Simulation summary

Crystal  System  Method  Remark  Energy relative to 0.875 perovskite BaTiO3 + 0.125 perovskite SrHfO3 [meV per formula unit]
perovskite-type BaTiO<sub>3</sub> in which strontium replaces 1 of the barium atoms and hafnium replaces 1 of the titanium atoms in 8 formula units  single quasi-random supercell, zero stress  r2SCAN+rVV10  not checked against measurements  -6.5